| Formula | Symmetry | Method | G-modulus [GPa] | Young's modulus of elasticity [GPa] |
|---|---|---|---|---|
| Sc2CrF9 | P-3m1 | r2SCAN meta-GGA | 48 | 126 |
| La5Sb4Br | Immm | r2SCAN+rVV10 | 30 | 76 |
| CdNiAlO4 | C2/c | r2SCAN meta-GGA | 58 | 157 |
| ScNi3Si2 | C2/m | r2SCAN meta-GGA | 79 | 204 |